DFT results

[rev-vdW-DF2//r2SCAN+rVV10] hydrogen-terminated Si(001)-2×1 surface with an in-plane strain of −3.0%, neutral S atom on Si's site, simulation cell of area 2.22 nm² (remark: r2SCAN+rVV10 missed its lab check; a carrier lies partly on the slab's underside): layer-9-to-layer-4 segregation energy at an under-row site, negative for favourable segregation = 0.07 eV, E_seg (9th → 6th atomic layer), negative when favorable = 0 eV